Computed values

According to DFT (PBEsol), Cs2YbBrCl3 [Cmmm] has a K_0 of 21 GPa. According to vdW-DF3-opt2, NbSe2 [Pa-3] has a K_0 of 104 GPa. When NbSe2 (P63/mmc) is measured, the bulk modulus is 41 GPa. At the SevenNet-l3i5 (machine-learned potential) level, Cd2Zn2S3Te [R3m] shows a K_0 of 52 GPa. According to MACE-MPA-0 (machine-learned potential), Sc2Ir3In2 [R3m] has a K_0 of 126 GPa. According to SevenNet-l3i5 (machine-learned potential), RuZn [Pm-3m] has a K_0 of 168 GPa. At the PET-OMat-S (machine-learned potential) level, Ti3Sn [Pm-3m] (on the lattice of Sc3Sn) shows a K_0 of 24 GPa. According to PET-OMat-S (machine-learned potential), Co3Ti2Si [P-3m1] has a K_0 of 181 GPa. According to DFT (PBEsol), Rb4ZrTiP4 [I222] has a K_0 of 24 GPa. At the PET-MAD-S 1.6 (machine-learned potential) level, Tl3BiTe4 [I4/mmm] shows a K_0 of 36 GPa. According to MACE-MPA-0 (machine-learned potential), Hf2Zr2TiS10 [R3m] has a K_0 of 90 GPa. At the PET-OMat-S (machine-learned potential) level, Ti3Co2RuSi3 [Cm] shows a K_0 of 143 GPa. At the DFT (PBEsol) level, TaFe2Al [P4/mmm] shows a K_0 of 223 GPa. At the MACE-MPA-0 (machine-learned potential) level, NbIr2Rh [Cmcm] shows a K_0 of 328 GPa. At the PET-MAD-S 1.6 (machine-learned potential) level, Ti3W2Rh [I4/mmm] (I4/mmm order with 67% unlike pairs) shows a K_0 of 180 GPa. At the HSE06 hybrid DFT level, IrNi [I4_1/amd] shows a K_0 of 311 GPa. According to DFT (PBEsol), InN [P4_2/mnm] has a K_0 of 125 GPa. As measured, InN (wurtzite, P63mc) has a bulk modulus of 139 GPa (X-ray). At the Stillinger-Weber (force field) level, HgZn7S7Se [P3m1] shows a K_0 of 76 GPa. At the MACE-MPA-0 (machine-learned potential) level, Sc3CrHf3N8 [R-3m] shows a K_0 of 204 GPa. According to PET-OMat-S (machine-learned potential), In3Ga4PAs6 [R3m] has a K_0 of 54 GPa. According to DFT (PBEsol), Nb2CoNi2Si4 [P3m1] has a K_0 of 178 GPa. At the vdW-DF2 level, HgBi2 [P-3m1] shows a K_0 of 21 GPa. According to r2SCAN meta-GGA, MgGe2 [R-3m] has a K_0 of 60 GPa. According to MACE-MPA-0 (machine-learned potential), CaPdSi [P2_1/c] has a K_0 of 60 GPa. According to PET-MAD-S 1.6 (machine-learned potential), WO2 [Fm-3m] has a K_0 of 288 GPa. According to PET-MAD-S 1.6 (machine-learned potential), LuAgO2 [P6_3/mmc] has a K_0 of 112 GPa. At the PET-OMAD-S (machine-learned potential) level, Tl2YBiS4 [Imma] shows a K_0 of 55 GPa. According to MACE-MPA-0 (machine-learned potential), YRu12B6 [R-3m] has a K_0 of 243 GPa. At the EAM (force field) level, CoPt [P4/nmm] shows a K_0 of 218 GPa. At the MACE-MPA-0 (machine-learned potential) level, Pr2HfN2S2 [I4/mmm] shows a K_0 of 106 GPa. At the DFT (PBEsol) level, Pd5Ni2Sb [I4/mmm] shows a K_0 of 191 GPa. According to r2SCAN meta-GGA, Sc3Sb2Se [Immm] has a K_0 of 74 GPa. According to MACE-MPA-0 (machine-learned potential), FePd2Al3 [P4/mmm] has a K_0 of 168 GPa.